Crystal  Symmetry  System  lab value  Theory  Computed E_g (direct) [eV]
YCuSnSe2S  No. 9  -1.2% biaxial strain parallel to (100)  -  evGW@r²SCAN  2.325
Ba2Ca2SiGeSe8  No. 6  at the lattice parameters of Ba2Ca2SiGeS8  -  GAM  1.940
Be2SSe  No. 122  +1.6% strain along the [100] axis, no transverse cell relaxation  -  DFT-HSE06  3.686
In2Al2P3As  R3m  +2% uniaxial strain along [0001]  -  DD-RSH-CAM  1.555
ilmenite-type LN  No. 148  ε_biax = +2% in the (11-20) plane, all other strains zero  unstrained LiNbO3 (R3c): smallest direct gap = 4.0 eV (single crystal, 298 K, direct transition)  M06-SX  6.196
AgSn2Br5  No. 15  -  -  M06-SX  3.642
Zn4STe3  Cm  -  -  sX-LDA  1.503
AlSnTe3  No. 162  +2% biaxial strain parallel to (0001)  -  DFT-HSE06  1.200